Computed values

Task: estimate the r²SCAN on r²SCAN+rVV10 geometries result for a freestanding (001)-oriented Hf0.5Zr0.5O2 thin film 6 cation layers thick, cut from the ferroelectric orthorhombic Pca2_1 phase (polar axis: c, ordering: alternate Hf/Zr planes, positive-face adsorbate: Cl⁻, negative-face adsorbate: H⁺, coverage: 1 of each per 26 Å² cell) (remark: not checked against measurements; sensitive to the arrangement of H).
Answer: difference in vacuum energy level, positively poled face minus negatively poled face 0.42 eV

Q: What does LDA on r²SCAN+rVV10 geometries give for Pmn21-HfO2 (polar orthorhombic) as a freestanding (011) slab 5 cation layers thick (Miller indices based on a 3.4 × 5.1 × 3.8 Å unit cell, F⁻ adsorption on the positive face and F-for-O substitution on the negative face, 1 of each per 43 Å² surface cell) (remark: not checked against measurements; it may have no barrier to the lower form; only metastable)?
A: The difference in vacuum energy level, positively poled face minus negatively poled face is 0.38 eV.

Q: What does LDA on r²SCAN+rVV10 geometries give for a freestanding (001)-oriented ZrO2 thin film 2 cation layers thick, cut from the ferroelectric orthorhombic Pca2_1 phase (spontaneous polarization along c, positive termination takes up 1 OH⁻ and negative termination 1 H⁺, both per 27 Å²) (remark: not checked against measurements; it may have no barrier to the lower form; sensitive to the arrangement of H; only metastable)?
A: The difference in vacuum energy level, positively poled face minus negatively poled face is 0.34 eV.